Simulation summary

Crystal, Symmetry, Case, Method, Remark, Change in unrelaxed cleavage energy per P atom with respect to the pristine crystal [eV], "Critical stress σc for rigid cleavage, estimated at the r²SCAN peak-stress opening [GPa]", "Relative change in maximum cleavage stress with respect to the pristine crystal, estimated at the separation where the r²SCAN traction peaks [%]"
Mo, Im-3m, "cleavage through a sheet of P on Mo sites in the (100) plane, 2.52 P per nm² or 1 per 4 primitive cells of the plane, neutral cell, cut between atomic planes 1.58 Å apart", r2SCAN+rVV10 on r2SCAN geometries, not checked against measurements; r2SCAN probably overstates the clean faces' magnetism, -2.34, 40.6, -8.9